Computed values

When the (210) surface of Mg3ZnSe4 (P-43m) is calculated with r2SCAN, the specific surface energy is 0.75 J/m2.
When the (001) surface plane of Cs2KYH6 (P4/mmm, #123) is calculated with r2SCAN, the specific surface energy is 0.27 J/m2.
When the (10-10) surface plane of SmPt4B (P6/mmm, #191) is calculated with r2SCAN, the specific surface energy is 1.61 J/m2.
We ran r2SCAN+rVV10 on the (110) surface plane of cation-ordered orthorhombic zinc titanium nitride (remark: may be polar) and found that its specific surface energy is 2.04 J/m2.